## FeB-type hafnium monosilicide in Pnma, neutral Hf vacancy, supercell of 32 atoms, under hafnium-rich conditions
DFT-LDA results
remark: doubtful: it includes the strain energy of another functional's geometry
formation energy: 3.86 eV

## Ti3Co3Ge2Si in P3, neutral C at an interstitial site, 27-site supercell
GGA-PBEsol results
largest shift of a host atom: 0.412 Å

## Cs3TaO8 in I-42m
DFT-LDA results
elastic constant C44: 8.95 GPa
Poisson's ratio (Hill average): 0.341
longitudinal speed of sound in a polycrystal: 3.224 km/s
transverse speed of sound in a polycrystal: 1.585 km/s
elastic Debye temperature: 204.8 K

## GeSi3C3Sn in P3m1, N incorporated on the C sublattice (next to 4 Si), doped with 16.7% nitrogen
r2SCAN meta-GGA results
density of states within about 0.4 eV of the Fermi level: 0.147 states/eV per atom

## CsCl-type caesium hydride, neutral native Cs interstitial, supercell of 32 atoms, under cesium-rich conditions
PBE+D3(BJ) results
remark: doubtful: it includes the strain energy of another functional's geometry
formation energy: 3.27 eV

## In2Ga5P7 in Imm2
GFN1-xTB (tight binding) results
bulk modulus: 71 GPa

## tantalum(V) oxide(010) surface in Cmmm, 6.5-Å-thick slab
GGA-PBEsol results
surface energy: 0.78 J/m2

## Sr2Ca2SiGe(100) surface in Pmn21, 9.8-Å-thick slab
GGA-PBEsol results
surface energy: 0.78 J/m2

## ordered Hf0.5Zr0.5O2 in Pmmn
SevenNet-0 (machine-learned potential) results
formation energy: -3.43 eV/atom

## Rb4GaVF12 in P-3m1, neutral F vacancy (1-fold site), 36-atom cell
HSEsol results
computed gap between filled and empty levels: 0.363 eV
net spin moment of the cell: 1 μB
largest spin moment on one atom: 0.729 μB

## Sr4HgCdGe2 in R-3m, neutral Sr vacancy (next to 1 Cd, 4 Ge and 3 Hg), 32-atom supercell, referenced to the pure elements
rSCAN results
remark: doubtful: it includes the strain energy of another functional's geometry
formation energy: 1.07 eV

## K5Te3 in P-1, P incorporated on the Te sublattice (10-fold site), substitution level 1/12
revPBE results
remark: doubtful: the moment doesn't fit the electron count, so bands are partly filled on this k-mesh
net spin moment of the cell: 2 μB
largest spin moment on one atom: 1.433 μB

## Cs3KNa4Se4 in P-43m
HSE06 hybrid DFT results
computed band gap: 2.36 eV

## ordered GaTe0.25Se0.75 in Cm, two-dimensional crystal, N = 2 layers
r2SCAN meta-GGA results
electron affinity: 3.70 eV

## ordered In0.25Ga0.75Sb in P-43m
PET-MAD-S 1.6+D3(BJ) (machine-learned potential) results
longitudinal speed of sound in a polycrystal: 3.826 km/s
transverse speed of sound in a polycrystal: 2.144 km/s
elastic Debye temperature: 228.8 K

## HfWO4(010) surface in Cmmm, 13.9-Å-thick slab
GGA-PBEsol results
surface energy: 0.95 J/m2